{"compound": "HfZrO4", "space_group": "Pc", "system": "nearest-neighbor Ta_{Hf}–V_{Hf} pair, ordered alloy", "method": "DFT (r2SCAN)", "remark": "the host may rearrange around Ta_Hf–v_Hf(0); the host may rearrange around v_Hf(-1); v_Hf can rearrange into a lower defect", "Eb for Ta_{Hf}^• + V_{Hf}′ -> (Ta_{Hf}-V_{Hf})^× (positive = bound) [eV]": 0.41}